Simulation summary

Calculations on Ge6AsNO8F6 in R3 with HSE06 (remark: doubtful: it includes the strain energy of another functional's geometry) yield an energy of mixing from Ge3NO4F3 and Ge3AsO4F3 in the R3 structure of 14.86 meV/atom.